Relaxed structures from a DFT study of interstitial O near the interface of amorphous Al2O3 on amorphous InGaZn4O7

They can include metastable forms and reference structures, such as a clean host or a free molecule. Learned potentials proposed many of the starting structures, and made any amorphous part.

A periodic cell (Al52Ga11In11O156Zn44), relaxed in r2SCAN:
274
Lattice="11 0 0 0 11 0 0 0 25.5228" pbc="T T T"
Zn 3.559 4.406 0.048
Al 3.613 1.362 0.052
Zn 0.546 1.339 0.213
O 5.513 3.901 0.173
O 8.55 7.752 0.17
Al 10.669 4.585 0.356
Zn 2.23 6.981 0.395
Zn 10.504 7.908 0.446
Zn 5.079 8.636 0.379
Ga 6.637 0.499 0.516
O 6.991 9.728 0.582
In 7.548 5.81 0.665
O 3.2 8.851 0.797
Zn 8.616 2.293 1.437
O 2.984 5.605 1.444
O 6.001 7.194 1.427
O 3.95 1.87 1.712
O 10.42 1.547 1.844
O 6.869 1.358 2.127
O 7.757 3.975 2.068
O 10.845 4.469 2.146
O 0.871 7.597 2.091
In 7.742 8.445 2.12
In 5.697 3.189 2.28
Zn 4.459 6.511 2.39
Zn 1.351 5.692 2.593
O 8.688 6.591 2.564
Zn 2.362 8.89 2.646
Zn 10.73 10.884 2.814
O 9.539 9.354 2.952
O 1.676 10.671 3.037
Ga 3.049 0.942 3.06
Zn 0.337 2.768 3.169
O 4.869 4.869 3.331
Zn 10.48 7.671 3.531
In 8.947 4.808 3.641
O 3.794 7.896 3.63
O 6.948 9.564 3.659
O 2.161 2.422 3.813
O 4.407 10.969 3.819
Zn 6.314 0.604 3.851
O 5.484 2.499 4.391
O 1.955 5.443 4.451
Zn 5.263 8.936 4.456
Ga 8.649 9.996 4.606
O 10.203 3.347 4.709
In 3.434 3.827 4.679
O 10.287 0.141 4.802
Zn 5.739 5.741 4.843
O 0.927 8.348 4.843
O 9.964 6.279 5.04
Zn 2.609 7.28 5.085
O 7.567 5.002 5.276
Zn 1.013 10.289 5.265
O 7.67 0.419 5.355
O 6.357 7.371 5.584
Zn 4.317 0.524 5.692
In 0.386 4.798 5.754
O 8.929 8.614 5.793
Zn 9.445 1.561 5.907
Ga 8.132 6.84 5.922
O 4.658 4.646 6.107
O 2.468 0.229 6.178
In 6.464 3.224 6.182
O 5.053 9.743 6.217
In 10.757 7.913 6.604
O 1.858 3.565 6.658
O 3.285 7.695 6.837
Zn 6.652 10.776 6.912
O 5.418 1.441 7.042
Zn 1.552 1.639 7.009
O 8.22 2.454 7.132
Zn 5.385 8.138 7.267
O 0.599 6.136 7.433
O 0.802 9.489 7.406
Zn 2.877 9.579 7.396
O 10.738 1.471 7.577
O 8.77 6.865 7.734
Zn 4.707 5.104 7.989
O 6.27 4.011 8.215
Zn 2.374 6.765 8.225
O 6.769 9.571 8.414
Zn 9.728 2.845 8.528
Ga 2.002 3.81 8.521
Zn 4.259 1.137 8.573
O 5.615 6.738 8.559
Zn 0.091 10.82 8.605
Zn 7.01 2.312 8.78
O 2.599 2.096 8.888
Zn 7.316 5.588 8.879
Zn 10.26 5.693 8.935
O 3.885 10.252 8.937
O 3.14 5.095 9.136
In 8.36 8.476 9.164
O 8.818 4.435 9.346
O 0.423 3.981 9.416
O 9.563 10.099 9.653
O 5.713 1.339 9.921
O 2.38 7.697 9.853
O 8.595 1.994 10.041
Zn 5.716 10.175 10.084
O 1.204 10.927 10.217
O 10.446 7.102 10.253
O 7.552 7.035 10.424
Zn 5.546 7.262 10.424
In 2.883 9.559 10.712
Ga 8.612 0.329 10.795
In 2.155 1.664 10.962
Ga 1.092 7.226 11.042
Ga 8.448 3.619 11.101
Zn 3.498 5.071 11.198
O 6.628 3.841 11.314
O 4.792 8.8 11.311
O 7.247 10.275 11.294
Ga 5.438 2.412 11.38
Zn 0.408 4.381 11.373
Zn 10.827 9.93 11.351
O 3.742 3.153 11.55
Zn 8.988 6.9 11.742
O 3.443 0.275 11.833
O 9.602 4.899 11.856
O 4.979 6.075 11.922
O 1.72 5.74 12.043
O 1.195 8.769 12.036
O 0.749 2.643 12.147
O 9.836 0.354 12.157
O 9.397 8.585 12.664
O 8.493 2.524 12.829
Zn 6.476 5.189 12.789
O 5.675 1.467 13.045
Zn 7.741 9.542 13.006
Ga 10.226 1.922 13.094
Zn 4.766 7.692 13.078
Al 4.122 0.522 13.408
O 7.972 6.179 13.644
Zn 0.015 8.561 13.684
Zn 9.643 5.246 13.812
O 2.953 7.562 13.856
Zn 4.335 3.326 13.994
Al 1.998 6.074 13.973
Ga 7.163 2.168 14.06
Zn 1.591 2.683 14.14
O 6.39 8.369 14.102
O 3.253 1.712 14.274
O 6.311 3.822 14.264
O 2.691 4.438 14.267
O 0.235 6.639 14.25
O 0.246 1.232 14.403
O 10.532 3.706 14.387
O 4.218 9.993 14.359
O 7.226 10.697 14.583
O 4.949 5.905 14.693
O 1.225 9.613 14.834
Al 2.848 8.931 14.936
Al 7.568 7.308 14.97
Al 5.796 9.796 15.234
Al 0.372 10.991 15.553
O 7.878 1.861 15.771
O 9.026 7.852 15.84
Al 6.023 4.737 15.876
Al 8.144 0.162 16.001
O 1.883 6.052 16.039
O 9.726 10.419 15.968
O 4.581 3.326 16.12
Al 10.73 3.773 16.106
O 4.406 5.743 16.072
Al 0.217 6.704 16.071
Al 2.921 4.412 16.152
O 1.474 3.264 16.273
O 6.93 6.357 16.308
O 5.339 0.213 16.532
O 10.095 5.43 16.58
O 3.154 8.424 16.603
O 6.302 8.913 16.693
O 7.437 4.133 16.901
Al 9.725 8.964 16.978
O 0.93 0.514 17.057
Al 4.831 1.842 17.064
O 0.324 8.199 17.072
O 9.888 2.837 17.258
Al 3.402 6.595 17.419
Al 1.589 2 17.538
Al 7.985 2.542 17.505
Al 8.463 5.451 17.48
O 7.727 10.989 17.736
Al 6.393 7.497 17.823
Al 1.885 8.721 17.845
O 3.282 1.576 17.915
O 3.099 4.79 17.908
Al 6.05 10.28 17.971
O 6.162 2.367 18.172
O 4.958 6.627 18.424
O 7.744 6.641 18.619
O 2.352 7.255 18.652
O 9.484 9.44 18.678
O 1.103 2.967 18.931
O 2.219 10.083 18.861
O 9.13 4.595 19.044
O 8.767 1.913 19.093
Al 10.178 3.104 19.098
O 5.967 8.862 19.088
Al 8.927 0.151 19.246
O 5.077 0.173 19.323
Al 3.322 0.407 19.26
Al 2.513 4.221 19.472
Al 5.734 3.111 19.697
O 6.428 4.711 20.031
O 3.93 3.117 20.086
O 1.125 5.317 20.067
Al 8.181 5.635 20.142
Al 5.172 5.957 20.056
Al 9.996 8.515 20.077
O 0.72 8.451 20.175
O 10.665 0.279 20.27
Al 1.994 6.994 20.358
Al 1.173 10.181 20.443
O 9.368 6.985 20.477
O 3.554 5.592 20.626
Al 5.022 8.664 20.576
O 7.747 10.82 20.566
O 2.437 0.465 20.806
Al 6.096 0.362 20.859
O 10.51 3.057 20.937
O 3.294 8.354 20.994
O 5.897 2.088 21.136
O 5.835 7.173 21.183
Al 0.563 4.38 21.422
Al 10.728 1.458 21.674
O 9.506 9.197 21.653
O 5.283 10.008 21.663
Al 4.248 2.646 21.837
O 2.179 3.777 22.046
O 8.355 5.552 22.02
O 1.82 6.652 22.153
Al 9.025 7.299 22.195
Al 8.394 10.497 22.236
O 0.939 10.097 22.379
O 9.224 1.143 22.533
Al 3.275 5.345 22.509
Al 2.34 0.345 22.6
O 3.956 1.169 22.779
O 4.704 4.095 22.81
Al 2.968 8.083 22.767
O 1.051 1.642 22.942
O 6.827 0.336 23.005
O 10.777 4.822 22.967
O 7.624 7.941 23.005
Al 5.965 7.223 23.078
O 4.201 6.834 23.163
Al 8.942 4.588 23.341
O 10.428 7.504 23.287
O 7.54 3.385 23.402
Al 10.606 9.323 23.388
Al 5.061 10.581 23.392
O 3.249 9.861 23.5
Al 7.89 1.669 23.564
Al 0.811 6.365 23.674
Al 1.635 3.279 23.782
O 8.951 9.956 23.905
Al 6.026 4.224 24
O 2.268 5.1 24.095
O 5.744 8.873 24.093
O 6.526 5.886 24.206
O 1.933 7.874 24.244
Al 7.689 8.889 24.557
O 3.015 2.75 24.767
Al 2.113 9.579 25.027
O 5.04 0.423 25.092
O 0.387 3.168 25.119
O 9.063 4.738 25.126
O 0.287 9.546 25.102
O 8.011 1.479 25.289
O 0.33 6.151 25.438
O 2.167 0.334 25.507

A periodic cell (Al52Ga11In11O156Zn44, charge +1, net moment 1 μB), relaxed in r2SCAN:
274
Lattice="11 0 0 0 11 0 0 0 25.5228" pbc="T T T"
Al 3.624 1.348 0.055
Zn 3.576 4.394 0.053
Zn 0.557 1.328 0.218
O 5.532 3.901 0.169
O 8.557 7.739 0.168
Al 10.682 4.574 0.362
Zn 2.239 6.971 0.393
Zn 10.511 7.896 0.448
Zn 5.088 8.63 0.387
Ga 6.643 0.489 0.518
O 6.996 9.717 0.586
In 7.556 5.8 0.663
O 3.206 8.838 0.794
Zn 8.621 2.293 1.423
O 2.993 5.595 1.444
O 6.013 7.186 1.427
O 3.961 1.867 1.711
O 10.424 1.548 1.841
O 6.878 1.357 2.122
O 7.766 3.973 2.066
O 0.878 7.594 2.088
In 7.749 8.438 2.125
O 10.852 4.467 2.152
In 5.708 3.187 2.276
Zn 4.466 6.509 2.385
Zn 1.359 5.689 2.591
O 8.705 6.591 2.566
Zn 2.366 8.888 2.64
Zn 10.724 10.885 2.805
O 9.545 9.352 2.959
O 1.679 10.672 3.045
Ga 3.057 0.944 3.057
Zn 0.34 2.766 3.173
O 4.882 4.868 3.325
Zn 10.489 7.668 3.524
In 8.955 4.808 3.639
O 3.803 7.897 3.624
O 6.959 9.569 3.661
Zn 6.326 0.604 3.845
O 2.167 2.422 3.813
O 4.415 10.968 3.816
O 5.482 2.497 4.392
Zn 5.262 8.955 4.443
O 1.961 5.449 4.452
Ga 8.659 10.001 4.61
O 10.21 3.355 4.715
In 3.443 3.833 4.662
O 10.297 0.151 4.8
Zn 5.749 5.753 4.831
O 0.944 8.366 4.836
O 9.968 6.298 5.045
Zn 2.621 7.282 5.078
Zn 1.046 10.315 5.207
O 7.573 5.009 5.273
O 7.678 0.428 5.353
O 6.369 7.382 5.571
Zn 4.327 0.549 5.683
In 0.39 4.813 5.753
O 8.935 8.634 5.82
Zn 9.447 1.569 5.904
Ga 8.144 6.852 5.915
O 4.659 4.659 6.094
O 2.472 0.253 6.169
In 6.467 3.241 6.171
O 5.049 9.757 6.213
In 10.781 7.942 6.589
O 1.851 3.573 6.666
O 3.287 7.705 6.833
Zn 6.655 10.783 6.899
O 5.428 1.456 7.045
Zn 1.531 1.649 6.99
O 8.22 2.469 7.13
Zn 5.378 8.137 7.235
O 0.599 6.156 7.434
O 0.821 9.491 7.443
Zn 2.886 9.6 7.369
O 10.731 1.48 7.59
O 8.748 6.862 7.738
Zn 4.695 5.111 7.973
O 6.261 4.025 8.212
Zn 2.369 6.791 8.226
O 6.774 9.599 8.416
Zn 9.713 2.861 8.525
Ga 1.99 3.826 8.521
O 5.61 6.747 8.535
Zn 4.245 1.176 8.553
Zn 0.08 10.828 8.61
Zn 6.998 2.319 8.759
Zn 7.314 5.612 8.837
O 2.596 2.124 8.92
Zn 10.254 5.713 8.924
O 3.87 10.296 8.921
O 3.136 5.107 9.138
In 8.365 8.49 9.138
O 8.807 4.462 9.34
O 0.412 3.993 9.417
O 9.547 10.119 9.673
O 5.689 1.383 9.926
O 2.401 7.699 9.871
Zn 5.721 10.227 10.048
O 8.567 2.029 10.05
O 10.443 7.125 10.244
O 1.18 10.955 10.241
O 7.541 7.069 10.423
Zn 5.539 7.281 10.383
In 2.855 9.605 10.671
Ga 8.589 0.358 10.792
In 2.149 1.686 10.973
Ga 1.085 7.247 11.035
Ga 8.428 3.666 11.084
Zn 3.492 5.111 11.175
O 4.781 8.855 11.231
O 7.205 10.347 11.322
Ga 5.43 2.458 11.373
O 6.61 3.893 11.351
Zn 0.404 4.375 11.36
Zn 10.802 9.96 11.381
O 3.74 3.195 11.623
Zn 8.99 6.928 11.725
O 9.609 4.917 11.841
O 3.436 0.298 11.865
O 4.939 6.148 11.933
O 1.701 5.744 12.039
O 1.197 8.788 12.035
O 9.803 0.404 12.165
O 0.756 2.653 12.189
O 9.41 8.617 12.655
Zn 6.458 5.295 12.764
O 8.462 2.608 12.858
Zn 4.75 7.878 12.938
Zn 7.758 9.574 12.996
O 5.637 1.581 13.102
Ga 10.19 1.956 13.12
Al 4.12 0.52 13.441
O 7.989 6.194 13.613
Zn 0.025 8.556 13.676
Zn 9.64 5.232 13.788
O 2.946 7.536 13.817
Zn 4.298 3.291 13.921
Al 1.961 6.048 13.933
Ga 7.12 2.333 14.072
Zn 1.589 2.612 14.134
O 6.398 8.355 14.064
O 0.216 6.627 14.24
O 6.193 4.006 14.32
O 2.728 4.441 14.259
O 4.23 9.951 14.348
O 0.198 1.213 14.424
O 3.255 1.677 14.368
O 10.512 3.691 14.392
O 7.211 10.679 14.572
O 1.24 9.59 14.839
O 4.74 6.638 15
Al 7.564 7.284 14.958
Al 2.858 8.892 14.952
Al 5.818 9.76 15.232
Al 0.348 10.949 15.553
O 7.821 1.891 15.747
O 9.028 7.744 15.871
O 9.692 10.364 15.933
Al 8.136 0.179 15.958
Al 6.031 4.63 16.047
O 4.375 5.757 15.997
O 1.87 6.015 16.007
Al 10.722 3.702 16.108
Al 2.851 4.371 16.133
Al 0.202 6.683 16.062
O 4.597 3.338 16.197
O 6.751 6.328 16.194
O 1.463 3.195 16.253
O 5.334 0.169 16.542
O 10.162 5.364 16.619
O 3.145 8.368 16.613
O 6.417 8.907 16.683
O 7.492 4.127 16.985
Al 9.697 8.923 16.973
O 0.885 0.471 17.067
Al 4.821 1.798 17.081
O 0.311 8.174 17.069
O 9.861 2.797 17.279
Al 1.585 1.939 17.543
Al 7.969 2.46 17.545
Al 3.396 6.545 17.453
Al 8.63 5.335 17.59
O 7.742 0.078 17.717
Al 6.408 7.451 17.782
O 3.274 1.524 17.916
O 3.076 4.759 17.877
Al 1.871 8.684 17.856
Al 6.087 10.265 17.977
O 6.155 2.352 18.176
O 4.982 6.55 18.39
O 7.775 6.575 18.528
O 2.345 7.217 18.66
O 9.45 9.434 18.661
O 1.106 2.939 18.913
O 2.229 10.05 18.858
O 5.948 8.815 19.049
Al 10.202 3.057 19.139
O 9.207 4.581 19.138
O 8.761 1.917 19.153
O 5.101 0.148 19.329
Al 8.942 0.15 19.263
Al 3.341 0.362 19.268
Al 2.514 4.193 19.463
Al 5.741 3.094 19.71
O 6.449 4.698 20.029
O 3.937 3.107 20.068
O 1.135 5.279 20.075
Al 5.18 5.936 20.056
Al 9.979 8.525 20.071
Al 8.171 5.622 20.168
O 0.706 8.426 20.153
O 10.67 0.255 20.257
Al 1.994 6.965 20.367
Al 1.181 10.152 20.441
O 9.286 7.022 20.456
O 3.561 5.577 20.613
Al 5.026 8.649 20.566
O 7.746 10.788 20.559
O 2.441 0.443 20.8
Al 6.105 0.353 20.893
O 10.557 3.007 20.957
O 3.293 8.337 20.984
O 5.892 2.08 21.142
O 5.849 7.158 21.165
Al 0.592 4.34 21.438
Al 10.749 1.409 21.696
O 9.524 9.196 21.659
O 5.284 9.982 21.663
Al 4.226 2.644 21.839
O 8.387 5.54 22.028
O 2.218 3.74 22.05
O 1.829 6.63 22.152
Al 9.026 7.295 22.196
Al 8.394 10.474 22.239
O 0.939 10.088 22.366
O 9.229 1.116 22.529
Al 3.293 5.332 22.514
Al 2.351 0.327 22.599
O 3.963 1.152 22.77
O 4.721 4.091 22.8
Al 2.975 8.07 22.765
O 6.825 0.327 22.98
O 1.067 1.619 22.96
O 10.801 4.794 22.973
O 7.625 7.945 22.995
O 4.213 6.826 23.149
Al 5.973 7.217 23.078
Al 8.964 4.57 23.349
O 10.438 7.487 23.275
O 7.556 3.374 23.394
Al 10.609 9.309 23.386
Al 5.061 10.562 23.395
O 3.25 9.847 23.496
Al 7.896 1.656 23.556
Al 0.821 6.349 23.675
Al 1.653 3.263 23.796
O 8.952 9.943 23.909
Al 6.042 4.216 23.993
O 2.284 5.086 24.092
O 5.748 8.863 24.096
O 6.541 5.879 24.195
O 1.942 7.86 24.238
Al 7.693 8.877 24.563
O 3.041 2.738 24.764
Al 2.119 9.567 25.028
O 5.048 0.409 25.089
O 0.409 3.158 25.131
O 9.076 4.722 25.131
O 0.294 9.532 25.095
O 8.012 1.466 25.28
O 0.34 6.14 25.437
O 2.178 0.32 25.516

A periodic cell (Al52Ga11In11O156Zn44, charge +1, net moment 1 μB), relaxed in r2SCAN:
274
Lattice="11 0 0 0 11 0 0 0 25.5228" pbc="T T T"
Al 3.633 1.356 0.037
Zn 3.584 4.398 0.045
Zn 0.559 1.33 0.172
O 5.534 3.904 0.171
O 8.564 7.751 0.175
Al 10.687 4.583 0.349
Zn 2.274 6.949 0.346
Zn 10.522 7.902 0.426
Zn 5.095 8.637 0.379
Ga 6.653 0.5 0.519
O 7.011 9.73 0.59
In 7.561 5.815 0.656
O 3.214 8.835 0.787
Zn 8.622 2.313 1.411
O 2.995 5.598 1.442
O 6.011 7.196 1.433
O 3.967 1.872 1.698
O 10.424 1.553 1.81
O 6.884 1.359 2.131
O 7.757 3.982 2.055
O 10.847 4.47 2.14
O 0.867 7.601 2.09
In 7.741 8.445 2.123
In 5.708 3.188 2.267
Zn 4.465 6.512 2.379
Zn 1.35 5.701 2.563
O 8.693 6.596 2.569
Zn 2.364 8.876 2.605
Zn 10.676 10.886 2.745
Ga 3.053 0.945 3.024
O 9.532 9.346 2.969
O 1.661 10.67 3.008
Zn 0.323 2.768 3.151
O 4.865 4.863 3.316
Zn 10.472 7.655 3.501
In 8.93 4.808 3.629
O 3.792 7.899 3.621
O 6.95 9.573 3.666
O 2.149 2.407 3.791
O 4.389 10.971 3.821
Zn 6.309 0.61 3.852
O 5.481 2.494 4.379
O 1.939 5.457 4.436
Zn 5.254 8.952 4.432
In 3.412 3.831 4.637
Ga 8.648 10 4.617
O 10.179 3.356 4.691
O 10.282 0.158 4.77
Zn 5.733 5.741 4.82
O 0.935 8.385 4.835
O 9.938 6.32 5.035
Zn 1.074 10.342 5.027
Zn 2.609 7.282 5.067
O 7.555 5.003 5.268
O 7.66 0.416 5.376
O 6.347 7.371 5.567
Zn 4.281 0.512 5.696
In 0.355 4.82 5.72
Zn 9.41 1.559 5.894
Ga 8.126 6.846 5.908
O 8.908 8.649 5.859
O 4.627 4.648 6.075
O 2.414 0.175 6.157
In 6.434 3.231 6.161
O 5.038 9.738 6.209
O 1.785 3.521 6.592
In 10.778 7.97 6.565
O 3.258 7.688 6.835
Zn 6.623 10.761 6.915
O 5.382 1.439 7.044
Zn 1.47 1.587 6.955
O 8.188 2.475 7.125
Zn 5.323 8.105 7.211
O 0.545 6.15 7.406
Zn 2.825 9.577 7.391
O 10.673 1.436 7.577
O 0.821 9.351 7.644
O 8.68 6.827 7.738
Zn 4.649 5.092 7.951
O 6.217 4.018 8.206
Zn 2.275 6.816 8.218
Ga 1.907 3.759 8.439
Zn 9.679 2.848 8.513
O 5.557 6.726 8.54
O 6.732 9.591 8.454
Zn 4.201 1.177 8.566
Zn 0.029 10.803 8.614
Zn 6.962 2.309 8.74
O 2.493 2.05 8.831
Zn 7.275 5.598 8.829
Zn 10.205 5.717 8.898
O 3.845 10.274 8.936
O 3.039 5.07 9.023
In 8.368 8.484 9.095
O 8.768 4.455 9.338
O 0.353 3.982 9.371
O 9.481 10.132 9.681
O 5.66 1.409 9.926
O 2.423 7.599 9.928
O 8.527 2.023 10.046
Zn 5.678 10.286 10.073
O 10.392 7.141 10.218
O 1.123 10.921 10.249
Zn 5.573 7.447 10.29
O 7.514 7.099 10.413
In 2.799 9.566 10.663
Ga 8.524 0.358 10.799
In 2.089 1.639 10.947
Zn 3.102 4.961 10.988
Ga 1.023 7.242 11.045
Ga 8.395 3.649 11.065
Zn 0.294 4.359 11.333
O 4.743 8.828 11.26
Ga 5.371 2.514 11.367
O 3.622 3.119 11.359
O 6.581 3.94 11.37
Zn 10.742 9.96 11.401
O 7.129 10.385 11.38
Zn 8.958 6.981 11.731
O 3.44 0.262 11.807
O 9.523 4.94 11.85
O 1.58 5.732 12.034
O 1.177 8.79 12.02
O 0.67 2.641 12.113
O 9.721 0.399 12.188
O 5.403 6.313 12.176
O 4.423 5.416 12.391
O 9.426 8.671 12.642
O 8.427 2.63 12.887
Zn 6.865 5.116 12.938
Zn 7.817 9.675 13.046
O 5.592 1.653 13.097
Ga 10.157 1.962 13.115
Zn 4.81 8.152 13.07
Al 4.091 0.555 13.386
O 8.148 6.307 13.683
Zn 0.038 8.605 13.694
Zn 9.808 5.336 13.795
O 3.081 7.555 13.854
Ga 7.11 2.305 14.14
Zn 1.544 2.72 14.13
Zn 4.328 3.287 14.102
Al 2.057 6.095 14.054
O 6.449 8.427 14.128
O 2.706 4.428 14.239
O 0.282 6.71 14.25
O 3.169 1.691 14.253
O 4.277 9.993 14.311
O 0.198 1.244 14.392
O 10.565 3.734 14.396
O 6.248 4.01 14.4
O 7.233 10.781 14.601
O 1.275 9.645 14.814
Al 7.633 7.374 15.021
Al 2.882 8.93 14.951
Al 5.841 9.849 15.289
Al 0.397 0.012 15.546
O 7.848 1.929 15.809
O 9.117 7.831 15.888
Al 8.181 0.224 16.017
O 4.361 5.679 16.006
O 1.87 6.05 16.005
O 9.742 10.428 15.956
Al 10.776 3.78 16.125
Al 5.931 4.797 16.082
Al 0.223 6.747 16.084
O 4.585 3.24 16.159
Al 2.975 4.428 16.162
O 6.801 6.421 16.209
O 1.506 3.261 16.275
O 5.348 0.182 16.569
O 10.156 5.433 16.606
O 3.233 8.454 16.591
O 6.46 8.951 16.701
O 7.427 4.204 17.017
Al 9.782 8.994 17.004
O 0.933 0.54 17.053
Al 4.85 1.802 17.135
O 0.388 8.233 17.083
O 9.87 2.889 17.274
Al 3.529 6.483 17.411
Al 1.631 2.002 17.549
Al 7.979 2.571 17.559
Al 8.612 5.385 17.577
O 7.767 0.053 17.752
Al 6.442 7.478 17.79
Al 1.978 8.684 17.844
O 3.08 4.729 17.944
O 3.301 1.546 17.959
Al 6.117 10.275 18.006
O 6.182 2.367 18.214
O 5.053 6.551 18.423
O 7.811 6.626 18.562
O 2.457 7.217 18.63
O 9.507 9.46 18.691
O 1.111 2.94 18.948
O 2.253 10.062 18.861
O 8.796 1.935 19.132
Al 10.221 3.092 19.133
O 9.207 4.604 19.127
O 5.97 8.831 19.067
O 5.124 0.165 19.344
Al 8.966 0.171 19.271
Al 3.359 0.37 19.283
Al 2.525 4.19 19.504
Al 5.763 3.112 19.741
O 3.961 3.108 20.118
O 6.476 4.708 20.065
O 1.147 5.309 20.071
Al 5.206 5.943 20.078
Al 10.024 8.525 20.084
Al 8.194 5.647 20.169
O 0.75 8.426 20.156
O 10.697 0.276 20.279
Al 2.038 6.974 20.337
Al 1.206 10.16 20.439
O 9.345 7.018 20.481
O 3.585 5.587 20.639
Al 5.046 8.656 20.574
O 7.774 10.809 20.572
O 2.467 0.442 20.816
Al 6.13 0.36 20.898
O 10.545 3.048 20.969
O 3.318 8.348 20.986
O 5.93 2.087 21.17
O 5.867 7.171 21.187
Al 0.581 4.388 21.435
Al 10.759 1.446 21.691
O 9.55 9.207 21.667
O 5.305 9.993 21.669
Al 4.276 2.638 21.862
O 8.382 5.565 22.038
O 2.195 3.777 22.053
O 1.84 6.648 22.146
Al 9.04 7.31 22.206
Al 8.421 10.49 22.246
O 0.97 10.079 22.379
O 9.247 1.137 22.539
Al 3.297 5.348 22.515
Al 2.366 0.33 22.605
O 3.98 1.157 22.794
O 4.723 4.096 22.821
Al 2.98 8.082 22.756
O 6.846 0.33 22.995
O 1.08 1.625 22.96
O 10.797 4.831 22.977
O 7.64 7.961 23.004
Al 5.984 7.232 23.083
O 4.22 6.842 23.166
Al 8.967 4.588 23.345
O 10.442 7.506 23.299
O 7.562 3.39 23.399
Al 10.627 9.324 23.388
Al 5.079 10.567 23.399
O 3.272 9.852 23.503
Al 7.904 1.671 23.555
Al 0.824 6.365 23.665
Al 1.657 3.278 23.782
O 8.974 9.958 23.917
Al 6.051 4.229 23.999
O 2.294 5.106 24.101
O 5.765 8.875 24.103
O 6.544 5.893 24.208
O 1.941 7.877 24.232
Al 7.709 8.895 24.564
O 3.036 2.748 24.762
Al 2.13 9.574 25.022
O 5.06 0.412 25.096
O 0.406 3.168 25.112
O 9.079 4.735 25.13
O 0.305 9.553 25.107
O 8.015 1.482 25.28
O 0.353 6.148 25.437
O 2.191 0.326 25.516
